Compound & Case & Theory & Remark & log10 of the net turnover frequency in s⁻¹ at 250 °C, neglecting competing reactions & log10 of the net turnover frequency in s⁻¹ at 400 °C, neglecting competing reactions & log10 of the net turnover frequency in s⁻¹ at 550 °C, neglecting competing reactions \\
\hline
a-Al2O3 (7.2 OH/nm²) & reaction O-[C6H15Si]* + MoO2Cl2 → O-MoOCl2(O[C6H15Si])* at a full inhibitor layer of butyl(dimethylamino)dimethylsilane (bound by SiMe2(nBu)(NMe2) + H* → SiC6H15* + C2H7N; 2.7 per nm²), less one molecule per cell,, 1.11 nm² surface unit cell, gas-phase pressure of 10 Pa & transition-state theory on rev-vdW-DF2//r²SCAN+rVV10 & not checked against measurements; an unconfirmed saddle; one patch of a glass that a learned potential made; the product can fall back, so it assumes a further step that takes 1 s; the reference layer relaxed to a lower form; the slab has a lower form; with estimated vibrations & -5.2 & -6.6 & -8.0 \\